{"compound": "Ni2Mn3O8", "space_group": "C2/m", "method": "PBEsol", "G [GPa]": 83, "Young modulus [GPa]": 213}
{"compound": "BaNb2O6", "space_group": "Pbam", "method": "r2SCAN", "G [GPa]": 55, "Young modulus [GPa]": 144}
{"compound": "vanadium sesquioxide", "space_group": "Ibca", "method": "r²SCAN+U", "G [GPa]": 87, "Young modulus [GPa]": 229, "observed": "V2O3 (α-Al2O3 type (trigonal), R-3c): shear modulus = 80.18 GPa (single crystal, 273 K, Hill average, ultrasonic pulse)"}
{"compound": "NiHf15O32", "space_group": "P1", "method": "r2SCAN", "G [GPa]": 107, "Young modulus [GPa]": 275}